Within DFT-r2SCAN, an O atom (bonded to 2 In and 1 Ga; 3.69 Å from the defect) at interstitial H (charge +1; as a hydroxyl; nearest metals Ga at 2.5 Å, Zn at 2.5 Å, Zn at 2.7 Å, Ga at 2.7 Å and Ga at 2.8 Å) in amorphous InGaZnO4 (remark: not checked against measurements; a learned potential made the glass; includes a lasting rearrangement of the glass; without the cell's charged background, about 0.2 eV higher per unit of positive charge; with the core hole its sign may differ) is found to have an initial-state contribution to the O 1s binding energy shift from the average over O atoms in the defect-free film of 0.01 eV and a change in the atom's initial-state O 1s binding energy on introducing the defect of 0.48 eV.